First-principles data

Q: What does r2SCAN give for NiCuAl3 (space group No. 156)?
A: The r2SCAN electron-phonon resistivity at room temperature in the lowest-resistivity direction, including any SOC correction is 4.54 micro-ohm cm.